According to PBEsol, harmonic, Mg2BaSb2 (space group I4/mmm) (element: Ba) has a 1D u_rms (Ba, 298 K, PBEsol) of 0.149 Å.